(100)-oriented Ag$_5$Pd$_6$Sb surface (Immm); r2SCAN meta-GGA; electron work function 4.63 eV
(10-12)-oriented Bi$_3$Sr$_5$ surface (P6$_3$/mcm); r2SCAN+rVV10; electron work function 3.14 eV
(112)-oriented Rh$_2$SnV surface (I4/mmm); r2SCAN meta-GGA; electron work function 4.47 eV
(010)-oriented BIr$_2$Zn$_2$ surface (Cmcm); r2SCAN meta-GGA; electron work function 3.74 eV
Zr2Se3 (C2/m), (001) surface; r2SCAN meta-GGA; electron work function 3.35 eV
(111)-oriented Ca$_2$Pd$_6$Sb surface (C2/m); r2SCAN meta-GGA; electron work function 3.47 eV
(111)-oriented Cu$_2$HfRh surface (I4/mmm); r2SCAN+rVV10; electron work function 4.41 eV
(100)-oriented δ-tantalum nitride surface (Fm-3m); r2SCAN meta-GGA; electron work function 2.86 eV; vs experiment: TaN (phase not stated): work function = 4.3 eV (film, approximate, gate metal)
(011)-oriented BCo$_2$GdNi$_2$ surface (Cmmm); r2SCAN meta-GGA; electron work function 4.11 eV
(01-12)-oriented Mg$_2$Ni$_9$Pr surface (R-3m); r2SCAN meta-GGA; electron work function 4.34 eV
LuPdGa2 (Cmcm), (021) surface; r2SCAN meta-GGA; electron work function 3.75 eV
(301)-oriented CoPt$_8$ surface (I4/mmm); r2SCAN meta-GGA; electron work function 5.55 eV
(010)-oriented Co$_2$Hf$_3$Si$_3$ surface (Cmcm); r2SCAN meta-GGA; electron work function 3.80 eV
Pd3Te2 (Cmcm), (110) surface; r2SCAN meta-GGA; electron work function 4.81 eV
(210)-oriented MoNb surface (Pm-3m); r2SCAN meta-GGA; electron work function 3.96 eV
(321)-oriented alpha-pentatantalum trisilicide surface; r2SCAN meta-GGA; electron work function 4.29 eV
(10-10)-oriented B$_6$Sc$_2$Ta surface (P6/mmm); r2SCAN+rVV10; electron work function 3.89 eV
(131)-oriented N$_6$TaTi$_5$ surface (C2/m); r2SCAN meta-GGA; electron work function 2.77 eV
(110)-oriented AgNY$_3$ surface (Pm-3m); r2SCAN meta-GGA; electron work function 2.65 eV
(001)-oriented Ba$_2$IrO$_3$ surface (Immm); r2SCAN meta-GGA; electron work function 1.50 eV
ZrNb5C5 (C2/m), (101) surface; GGA-PBEsol; electron work function 3.80 eV
(110)-oriented AgMg$_2$Nd surface (Fm-3m); r2SCAN meta-GGA; electron work function 3.37 eV
Mo3Te4 (R-3), (2-1-13) surface; RPBE; electron work function 4.97 eV
Na6CuGe2 (R-3m), (01-12) surface; r2SCAN meta-GGA; electron work function 2.42 eV
(20-3)-oriented Ge$_3$SbTe$_6$ surface (P2$_1$/m); r2SCAN+rVV10; electron work function 4.59 eV
(101)-oriented AsCaPd surface (Pnma); r2SCAN meta-GGA; electron work function 2.85 eV
(11-20)-oriented Ba$_2$NiSn$_6$ surface (P-3m1), no spin; r2SCAN meta-GGA; electron work function 3.48 eV
ThGe2 (Cmmm), (130) surface; r2SCAN+rVV10; electron work function 3.99 eV
Magnéli phase V5O9 (P-1), (10-1) surface; r2SCAN meta-GGA; electron work function 4.90 eV
(010)-oriented Hf$_2$NZn surface (Cmcm); r2SCAN meta-GGA; electron work function 4.65 eV
(11-22)-oriented Sn$_3$ZnZr$_5$ surface (P6$_3$/mcm); r2SCAN meta-GGA; electron work function 3.92 eV
Nb5Ge (Cmmm), (131) surface; DFT-LDA; electron work function 4.73 eV